Computed values

crystal	case	theory	remark	result
amorphous oxide with a metal composition of In:Ga:Zn = 1:3:2	O atom (neighbours Ga at 1.87 Å (which has 4 O), Zn at 1.95 Å (4 O), In at 2.15 Å (6 O), In at 2.24 Å (6 O)), defect-free, quenched sample 2, 1 eV broadening, energy scale calibrated to ZnO's measured peak	r2SCAN with half a core hole	such values missed their lab check; a learned potential made the glass	O K-edge absorption onset at a cross section of 0.25 Mb 532.54 eV; centroid energy of the O K-edge absorption spectrum between 528 and 548 eV 539.06 eV; photon energy of the 1st of 3 absorption maxima at the oxygen K edge 536.3 eV; energy of the 2nd of 3 maxima in the oxygen K-edge X-ray absorption spectrum 538.1 eV; E_peak (O K-edge absorption, peak 3 of 3) 539.6 eV
am-InGaZnO4	O atom (neighbours Zn at 1.92 Å (which has 4 O), In at 2.08 Å (5 O), In at 2.08 Å (5 O); 3.91 Å from the defect) at an O vacancy (charge 0; the missing O was bonded to 2 In and 2 Zn; nearest metals In at 1.4 Å, Zn at 1.8 Å, In at 2.4 Å, Zn at 2.8 Å and In at 3.8 Å), 1 eV broadening, energy scale calibrated to ZnO's measured peak	r2SCAN with half a core hole	such values missed their lab check; a learned potential made the glass	O K-edge absorption onset at a cross section of 0.25 Mb 531.22 eV; centroid energy of the O K-edge absorption spectrum between 528 and 548 eV 538.46 eV; photon energy of the 1st of 5 absorption maxima at the oxygen K edge 533.0 eV; energy of the 2nd of 5 maxima in the oxygen K-edge X-ray absorption spectrum 534.7 eV; E_peak (O K-edge absorption, peak 3 of 5) 536.8 eV; position of the 4th of 5 absorption peaks at the O K edge 540.4 eV
am-Ga2O3	O atom (neighbours Ga at 1.84 Å (which has 4 O), Ga at 1.86 Å (4 O), Ga at 2.03 Å (5 O)), defect-free, quenched sample 1, 1 eV broadening, energy scale calibrated to ZnO's measured peak	r2SCAN with half a core hole	such values missed their lab check; a learned potential made the glass	O K-edge absorption onset at a cross section of 0.25 Mb 532.86 eV; centroid energy of the O K-edge absorption spectrum between 528 and 548 eV 539.34 eV; photon energy of the 1st of 3 absorption maxima at the oxygen K edge 536.8 eV; energy of the 2nd of 3 maxima in the oxygen K-edge X-ray absorption spectrum 539.9 eV; E_peak (O K-edge absorption, peak 3 of 3) 545.7 eV
amorphous oxide with a metal composition of In:Ga:Zn = 10:1:1	O atom (neighbours In at 2.15 Å (which has 6 O), In at 2.22 Å (6 O), In at 2.26 Å (6 O), In at 2.34 Å (5 O); 3.87 Å from the defect) at an O vacancy (charge +2; the missing O was bonded to 3 In and 1 Zn; nearest metals In at 2.5 Å, In at 2.5 Å, In at 2.6 Å, Zn at 2.7 Å and In at 3.3 Å), 1 eV broadening, energy scale calibrated to ZnO's measured peak	LAK with a full core hole on r2SCAN geometries	such values missed their lab check; a learned potential made the glass	O K-edge absorption onset at a cross section of 0.25 Mb 531.57 eV; centroid energy of the O K-edge absorption spectrum between 528 and 548 eV 537.86 eV; photon energy of the 1st of 3 absorption maxima at the oxygen K edge 533.3 eV; energy of the 2nd of 3 maxima in the oxygen K-edge X-ray absorption spectrum 537.9 eV; E_peak (O K-edge absorption, peak 3 of 3) 546.2 eV
amorphous In-Ga-Zn oxide (In:Ga:Zn = 1:2:1)	O atom (neighbours Ga at 1.92 Å (which has 5 O), Zn at 1.92 Å (4 O), Zn at 1.95 Å (4 O), In at 2.41 Å (6 O)), defect-free, quenched sample 4, 1 eV broadening, energy scale calibrated to ZnO's measured peak	r2SCAN with a full core hole	such values missed their lab check; a learned potential made the glass	O K-edge absorption onset at a cross section of 0.25 Mb 532.30 eV; centroid energy of the O K-edge absorption spectrum between 528 and 548 eV 539.12 eV; photon energy of the 1st of 3 absorption maxima at the oxygen K edge 535.0 eV; energy of the 2nd of 3 maxima in the oxygen K-edge X-ray absorption spectrum 538.7 eV; E_peak (O K-edge absorption, peak 3 of 3) 541.4 eV
amorphous oxide with a metal composition of In:Ga:Zn = 3:1:2	O atom (neighbours Zn at 1.88 Å (which has 4 O), Zn at 1.91 Å (4 O), In at 2.14 Å (6 O)), defect-free, quenched sample 2, 1 eV broadening, energy scale calibrated to ZnO's measured peak	LAK with a full core hole on r2SCAN geometries	such values missed their lab check; a learned potential made the glass	O K-edge absorption onset at a cross section of 0.25 Mb 531.47 eV; centroid energy of the O K-edge absorption spectrum between 528 and 548 eV 538.43 eV; photon energy of the 1st of 3 absorption maxima at the oxygen K edge 534.1 eV; energy of the 2nd of 3 maxima in the oxygen K-edge X-ray absorption spectrum 540.5 eV; E_peak (O K-edge absorption, peak 3 of 3) 546.1 eV
indium zinc oxide (amorphous, 1 In per 1 Zn)	O atom (neighbours Zn at 2.02 Å (which has 3 O), Zn at 2.03 Å (5 O), In at 2.06 Å (5 O), In at 2.15 Å (5 O); 2.67 Å from the defect) at an O vacancy (charge 0; the missing O was bonded to 3 In and 1 Zn; nearest metals Zn at 1.8 Å, In at 2.0 Å, In at 2.5 Å, In at 2.7 Å and Zn at 2.8 Å), 1 eV broadening, energy scale calibrated to ZnO's measured peak	LAK with a full core hole on r2SCAN geometries	such values missed their lab check; a learned potential made the glass	O K-edge absorption onset at a cross section of 0.25 Mb 531.58 eV; centroid energy of the O K-edge absorption spectrum between 528 and 548 eV 538.59 eV; photon energy of the 1st of 4 absorption maxima at the oxygen K edge 533.3 eV; energy of the 2nd of 4 maxima in the oxygen K-edge X-ray absorption spectrum 535.2 eV; E_peak (O K-edge absorption, peak 3 of 4) 538.4 eV; position of the 4th of 4 absorption peaks at the O K edge 543.6 eV
amorphous oxide with a metal composition of In:Ga:Zn = 3:1:1	O atom (of those within 4 Å) whose 1s level changes most at an O vacancy (charge +2)	r2SCAN with half a core hole	such values missed their lab check; a learned potential made the glass; some sites aren't minima in HSE06; some sites include a lasting rearrangement of the glass	average oxygen K-edge X-ray absorption threshold of 16 sites, taken where the cross section reaches 0.25 Mb with 1 eV broadening and calibration against the measured peak of ZnO 531.59 eV; photon energy at which the O K-edge absorption cross-section rises to 0.25 Mb (lowest of 16 sites, 1 eV broadening, calibrated on the experimental ZnO peak) 530.54 eV; O K-edge XANES onset energy (maximum across 16 sites, 0.25 Mb cross-section criterion, 1 eV broadening, energy scale aligned with the measured ZnO peak) 532.63 eV; 1σ scatter of the O K-edge XAS onset over 16 sites 0.61 eV; ⟨E_onset⟩ of O K-edge XAS over the 3 sites bound to 2 In and 1 Ga (σ = 0.25 Mb, 1 eV smearing, energy scale set by the measured ZnO peak) 531.30 eV; mean O K-edge absorption onset over the 3 sites bonded to 3 In (cross-section threshold 0.25 Mb, 1 eV broadening, calibrated to the measured ZnO peak) 531.04 eV
amorphous oxide with a metal composition of In:Ga:Zn = 1:1:4	O atom (neighbours Ga at 1.85 Å (which has 4 O), Zn at 1.90 Å (4 O), Zn at 1.97 Å (4 O)), defect-free, quenched sample 2, 1 eV broadening, energy scale calibrated to ZnO's measured peak	r2SCAN with half a core hole	such values missed their lab check; a learned potential made the glass	O K-edge absorption onset at a cross section of 0.25 Mb 532.22 eV; centroid energy of the O K-edge absorption spectrum between 528 and 548 eV 538.72 eV; photon energy of the 1st of 2 absorption maxima at the oxygen K edge 534.6 eV; energy of the 2nd of 2 maxima in the oxygen K-edge X-ray absorption spectrum 543.2 eV
amorphous oxide with a metal composition of In:Ga:Zn = 1:3:6	O atom (neighbours Ga at 1.83 Å (which has 3 O), Zn at 2.04 Å (4 O), Zn at 2.12 Å (4 O), Zn at 2.21 Å (3 O); 2.49 Å from the defect) at an O vacancy (charge 0; the missing O was bonded to 1 Ga and 3 Zn; nearest metals Zn at 1.4 Å, Zn at 1.6 Å, Zn at 2.0 Å, Ga at 2.5 Å and Zn at 2.9 Å), 1 eV broadening, energy scale calibrated to ZnO's measured peak	r2SCAN with a full core hole	such values missed their lab check; a learned potential made the glass	O K-edge absorption onset at a cross section of 0.25 Mb 531.40 eV; centroid energy of the O K-edge absorption spectrum between 528 and 548 eV 538.44 eV; photon energy of the 1st of 4 absorption maxima at the oxygen K edge 533.6 eV; energy of the 2nd of 4 maxima in the oxygen K-edge X-ray absorption spectrum 537.1 eV; E_peak (O K-edge absorption, peak 3 of 4) 539.7 eV; position of the 4th of 4 absorption peaks at the O K edge 545.5 eV
indium gallium oxide (amorphous, 1 In per 1 Ga)	O atom (neighbours In at 2.02 Å (which has 4 O), In at 2.06 Å (5 O), In at 2.16 Å (6 O)), defect-free, quenched sample 1, 1 eV broadening, energy scale calibrated to ZnO's measured peak	r2SCAN with a full core hole	such values missed their lab check; a learned potential made the glass	O K-edge absorption onset at a cross section of 0.25 Mb 531.32 eV; centroid energy of the O K-edge absorption spectrum between 528 and 548 eV 538.05 eV; photon energy of the 1st of 3 absorption maxima at the oxygen K edge 533.6 eV; energy of the 2nd of 3 maxima in the oxygen K-edge X-ray absorption spectrum 536.1 eV; E_peak (O K-edge absorption, peak 3 of 3) 541.0 eV
indium zinc oxide (amorphous, 1 In per 3 Zn)	O atom (neighbours Zn at 1.92 Å (which has 4 O), In at 2.09 Å (6 O), In at 2.15 Å (5 O)), defect-free, quenched sample 1, 1 eV broadening, energy scale calibrated to ZnO's measured peak	LAK with a full core hole on r2SCAN geometries	such values missed their lab check; a learned potential made the glass	O K-edge absorption onset at a cross section of 0.25 Mb 531.45 eV; centroid energy of the O K-edge absorption spectrum between 528 and 548 eV 538.29 eV; photon energy of the 1st of 3 absorption maxima at the oxygen K edge 533.2 eV; energy of the 2nd of 3 maxima in the oxygen K-edge X-ray absorption spectrum 536.5 eV; E_peak (O K-edge absorption, peak 3 of 3) 538.6 eV
amorphous oxide with a metal composition of In:Ga:Zn = 2:1:1	O atom (neighbours Ga at 1.88 Å (which has 5 O), Zn at 1.95 Å (5 O), In at 2.06 Å (5 O)), defect-free, quenched sample 2, 1 eV broadening, energy scale calibrated to ZnO's measured peak	r2SCAN with a full core hole	such values missed their lab check; a learned potential made the glass	O K-edge absorption onset at a cross section of 0.25 Mb 531.14 eV; centroid energy of the O K-edge absorption spectrum between 528 and 548 eV 538.71 eV; photon energy of the 1st of 3 absorption maxima at the oxygen K edge 534.1 eV; energy of the 2nd of 3 maxima in the oxygen K-edge X-ray absorption spectrum 537.7 eV; E_peak (O K-edge absorption, peak 3 of 3) 541.5 eV
amorphous In-Ga-Zn oxide (In:Ga:Zn = 2:1:2)	O atom (neighbours Zn at 1.91 Å (which has 4 O), In at 2.14 Å (5 O), In at 2.21 Å (6 O), Zn at 2.24 Å (5 O)), defect-free, quenched sample 2, 1 eV broadening, energy scale calibrated to ZnO's measured peak	LAK with a full core hole on r2SCAN geometries	such values missed their lab check; a learned potential made the glass	O K-edge absorption onset at a cross section of 0.25 Mb 531.46 eV; centroid energy of the O K-edge absorption spectrum between 528 and 548 eV 538.31 eV; photon energy of the 1st of 3 absorption maxima at the oxygen K edge 534.0 eV; energy of the 2nd of 3 maxima in the oxygen K-edge X-ray absorption spectrum 536.5 eV; E_peak (O K-edge absorption, peak 3 of 3) 539.6 eV
amorphous In-Ga-Zn oxide (In:Ga:Zn = 2:2:1)	O atom (of a hydroxyl; neighbours Ga at 1.89 Å (which has 4 O), In at 2.17 Å (6 O); H at 0.994 Å; 0.99 Å from the defect) at interstitial H (charge +1; as a hydroxyl; nearest metals Ga at 2.4 Å, In at 2.5 Å, Ga at 2.7 Å, Ga at 2.8 Å and In at 3.2 Å), 1 eV broadening, energy scale calibrated to ZnO's measured peak	r2SCAN with half a core hole	such values missed their lab check; a learned potential made the glass	O K-edge absorption onset at a cross section of 0.25 Mb 533.31 eV; centroid energy of the O K-edge absorption spectrum between 528 and 548 eV 540.34 eV; photon energy of the 1st of 2 absorption maxima at the oxygen K edge 534.1 eV; energy of the 2nd of 2 maxima in the oxygen K-edge X-ray absorption spectrum 540.1 eV
amorphous oxide with a metal composition of In:Ga:Zn = 1:1:2	O atom (neighbours Ga at 1.82 Å (which has 4 O), In at 2.09 Å (5 O), In at 2.13 Å (5 O); 2.74 Å from the defect) at an O vacancy (charge +2; the missing O was bonded to 1 In and 2 Ga; nearest metals In at 2.2 Å, Ga at 3.0 Å, Ga at 3.0 Å, Zn at 3.1 Å and Ga at 3.4 Å), 1 eV broadening, energy scale calibrated to ZnO's measured peak	LAK with a full core hole on r2SCAN geometries	such values missed their lab check; a learned potential made the glass	O K-edge absorption onset at a cross section of 0.25 Mb 531.29 eV; centroid energy of the O K-edge absorption spectrum between 528 and 548 eV 538.32 eV; photon energy of the 1st of 3 absorption maxima at the oxygen K edge 533.0 eV; energy of the 2nd of 3 maxima in the oxygen K-edge X-ray absorption spectrum 538.3 eV; E_peak (O K-edge absorption, peak 3 of 3) 540.4 eV
amorphous oxide with a metal composition of In:Ga:Zn = 5:1:3	O atom (neighbours Zn at 1.96 Å (which has 4 O), In at 2.04 Å (5 O), In at 2.15 Å (5 O), In at 2.41 Å (6 O)), defect-free, quenched sample 4, 1 eV broadening, energy scale calibrated to ZnO's measured peak	LAK with a full core hole on r2SCAN geometries	such values missed their lab check; a learned potential made the glass	O K-edge absorption onset at a cross section of 0.25 Mb 531.08 eV; centroid energy of the O K-edge absorption spectrum between 528 and 548 eV 538.26 eV; photon energy of the 1st of 2 absorption maxima at the oxygen K edge 534.1 eV; energy of the 2nd of 2 maxima in the oxygen K-edge X-ray absorption spectrum 539.8 eV
amorphous In-Ga-Zn oxide (In:Ga:Zn = 4:2:3)	O atom (of a hydroxyl; neighbours Ga at 1.93 Å (which has 4 O), In at 2.28 Å (6 O); H at 1.010 Å; 1.01 Å from the defect) at interstitial H (charge +1; as a hydroxyl; nearest metals Ga at 2.4 Å, In at 2.7 Å, Ga at 2.8 Å, In at 2.8 Å and In at 2.8 Å), 1 eV broadening, energy scale calibrated to ZnO's measured peak	LAK with a full core hole on r2SCAN geometries	such values missed their lab check; a learned potential made the glass	O K-edge absorption onset at a cross section of 0.25 Mb 533.32 eV; centroid energy of the O K-edge absorption spectrum between 528 and 548 eV 539.29 eV; photon energy of the 1st of 2 absorption maxima at the oxygen K edge 534.8 eV; energy of the 2nd of 2 maxima in the oxygen K-edge X-ray absorption spectrum 539.1 eV
amorphous oxide with a metal composition of In:Ga:Zn = 4:1:1	O atom (of those within 4 Å) whose 1s level changes most at an O vacancy (charge 0)	r2SCAN with half a core hole	such values missed their lab check; a learned potential made the glass; some sites may ionize in a larger cell; some sites aren't minima in HSE06; some sites include a lasting rearrangement of the glass	average oxygen K-edge X-ray absorption threshold of 12 sites, taken where the cross section reaches 0.25 Mb with 1 eV broadening and calibration against the measured peak of ZnO 531.33 eV; photon energy at which the O K-edge absorption cross-section rises to 0.25 Mb (lowest of 12 sites, 1 eV broadening, calibrated on the experimental ZnO peak) 530.38 eV; O K-edge XANES onset energy (maximum across 12 sites, 0.25 Mb cross-section criterion, 1 eV broadening, energy scale aligned with the measured ZnO peak) 532.17 eV; 1σ scatter of the O K-edge XAS onset over 12 sites 0.55 eV; intensity-weighted mean energy of O K-edge absorption in the 528–548 eV range, averaged over 12 sites, with spectra broadened by 1 eV and calibrated to the measured peak of ZnO 538.47 eV; O K-edge absorption centroid (528–548 eV, 1 eV broadening, calibrated to the measured ZnO peak, minimum over 12 sites) 538.13 eV